Computed values

Task: estimate the HISS result for hafnium incorporated on the gallium sublattice (Hf_{Ga}) in zincblende gallium monoarsenide (net magnetization 0 μB (q = +1), 1 μB (q = 0)) (remark: such barriers missed their lab check, and real ones can be far lower).
Answer: classical electron trapping barrier from configuration-coordinate potential energy curves, defect charge +1 before capture 0.13 eV and Marcus-theory energy barrier to electron capture, initial charge +1 0.12 eV

Q: What does DFT (r2SCAN) give for scandium incorporated on the silicon sublattice (Sc_{Si}) in beta-trisilicon tetranitride (P63/m) (net magnetization 1 μB (q = 0), 0 μB (q = -1)) (remark: from an extrapolated curve; such barriers missed their lab check, and real ones can be far lower)?
A: The classical activation energy for hole capture at charge -1, from the CC diagram is 0.04 eV and the non-radiative hole-capture barrier by Marcus theory, starting from charge state -1 is 0.05 eV.

Q: What does DFT (r2SCAN) give for the fluorine–hydrogen complex (F_{i}–H_{i}) in monoclinic hafnium(IV) oxide (net magnetization 1 μB (q = +1), 0 μB (q = 0)) (remark: such barriers missed their lab check, and real ones can be far lower)?
A: The classical electron trapping barrier from configuration-coordinate potential energy curves, defect charge +1 before capture is 1.10 eV.

Q: What does DD-r²SCAN give for a silver substitutional (Ag_{Ge}) in alpha-germanium (net magnetization 1 μB (q = 0), 2 μB (q = -1)) (remark: the spin is unsure; from an extrapolated curve; such barriers missed their lab check, and real ones can be far lower)?
A: The classical activation energy for hole capture at charge -1, from the CC diagram is 0.32 eV.

Q: What does hybrid DFT (HSE06) give for a vacant oxygen site (Va_{O}) in zincite (zinc monoxide) (net magnetization 0 μB (q = +2), 1 μB (q = +1)) (remark: one charge is never the lowest (negative U); from an extrapolated curve; such barriers missed their lab check, and real ones can be far lower)?
A: The classical electron trapping barrier from configuration-coordinate potential energy curves, defect charge +2 before capture is 0.04 eV, the Marcus-theory energy barrier to electron capture, initial charge +2 is 0.06 eV and the non-radiative hole-capture barrier by Marcus theory, starting from charge state +1 is 0.13 eV.

Q: What does DD-r²SCAN give for an oxygen interstitial (O_{i}) in monoclinic indium gallium zinc oxide (P2/m) (ordered cations, spin moment of 1 μB in the +1 charge state and 0 μB in the 0 charge state) (remark: such barriers missed their lab check, and real ones can be far lower)?
A: The classical electron trapping barrier from configuration-coordinate potential energy curves, defect charge +1 before capture is 0.22 eV.

Q: What does DFT (r2SCAN) give for arsenic incorporated on the oxygen sublattice (As_{O}) in beta-gallium sesquioxide (C2/m) (oxygen site having 3 gallium neighbours, mean distance 1.91 Å, excess of spin-up over spin-down worth 1 μB at charge 0 and 0 μB at charge -1) (remark: one charge is never the lowest (negative U); the host also self-traps holes; from an extrapolated curve; such barriers missed their lab check, and real ones can be far lower)?
A: The classical activation energy for hole capture at charge -1, from the CC diagram is 0.44 eV.

Task: estimate the DD-r²SCAN result for rhenium incorporated on the silicon sublattice (Re_{Si}) in α-quartz silicon(IV) oxide (overall spin moment 4 μB when the defect charge is -1, 3 μB when it is -2, metastable arrangement when it is -2) (remark: the spin is unsure; one vibration describes it poorly; such barriers missed their lab check, and real ones can be far lower).
Answer: classical electron trapping barrier from configuration-coordinate potential energy curves, defect charge -1 before capture 0.04 eV

Task: estimate the DFT (r2SCAN) result for S on Si's site in 4H-SiC (P63mc) (on the quasi-cubic site of Si, net spin 1 μB at charge +1 and 0 μB at charge 0) (remark: the same atoms are lower as another defect; such barriers missed their lab check, and real ones can be far lower).
Answer: classical electron trapping barrier from configuration-coordinate potential energy curves, defect charge +1 before capture 0.13 eV, Marcus-theory energy barrier to electron capture, initial charge +1 0.09 eV, classical activation energy for hole capture at charge 0, from the CC diagram 1.39 eV and non-radiative hole-capture barrier by Marcus theory, starting from charge state 0 1.37 eV

Q: What does HISS give for an interstitial cobalt atom (Co_{i}) in alpha-aluminum(III) oxide (net magnetization 0 μB (q = -1), 1 μB (q = -2)) (remark: a lower electronic state was found; the carrier changes its orbital on the way; one vibration describes it poorly; such barriers missed their lab check, and real ones can be far lower)?
A: The classical electron trapping barrier from configuration-coordinate potential energy curves, defect charge -1 before capture is 0.81 eV.

Q: What does DD-r²SCAN give for an interstitial silver atom (Ag_{i}) in hexagonal gallium mononitride (net magnetization 1 μB (q = +2), 0 μB (q = +1)) (remark: such barriers missed their lab check, and real ones can be far lower)?
A: The classical activation energy for hole capture at charge +1, from the CC diagram is 0.00 eV and the non-radiative hole-capture barrier by Marcus theory, starting from charge state +1 is 0.00 eV.

Q: What does DD-r²SCAN give for germanium incorporated on the zirconium sublattice (Ge_{Zr}) in m-zirconium(IV) oxide (net magnetization 1 μB (q = -1), 0 μB (q = -2)) (remark: one charge is never the lowest (negative U); such barriers missed their lab check, and real ones can be far lower)?
A: The classical electron trapping barrier from configuration-coordinate potential energy curves, defect charge -1 before capture is 0.20 eV and the Marcus-theory energy barrier to electron capture, initial charge -1 is 0.15 eV.

Q: What does DFT (r2SCAN) give for the yttrium–vacancy complex (Y_{Al}–Va_{Al}) in w-aluminium nitride (overall spin moment 1 μB when the defect charge is -2, 0 μB when it is -3, metastable arrangement when it is -3) (remark: such barriers missed their lab check, and real ones can be far lower)?
A: The classical electron trapping barrier from configuration-coordinate potential energy curves, defect charge -2 before capture is 1.45 eV, the Marcus-theory energy barrier to electron capture, initial charge -2 is 0.80 eV and the non-radiative hole-capture barrier by Marcus theory, starting from charge state -3 is 0.75 eV.

Task: estimate the DFT (r2SCAN) result for an interstitial yttrium atom (Y_{i}) in diamond cubic elemental silicon (Fd-3m) (net magnetization 0 μB (q = +3), 1 μB (q = +2)) (remark: from an extrapolated curve; such barriers missed their lab check, and real ones can be far lower).
Answer: classical electron trapping barrier from configuration-coordinate potential energy curves, defect charge +3 before capture 2.18 eV

Task: estimate the DFT (r2SCAN) result for lithium incorporated on the indium sublattice (Li_{In}) in bixbyite diindium trioxide (Ia-3) (indium site having 6 oxygen neighbours, mean distance 2.19 Å, excess of spin-up over spin-down worth 1 μB at charge -1 and 0 μB at charge -2) (remark: one charge is never the lowest (negative U); such barriers missed their lab check, and real ones can be far lower).
Answer: classical electron trapping barrier from configuration-coordinate potential energy curves, defect charge -1 before capture 0.00 eV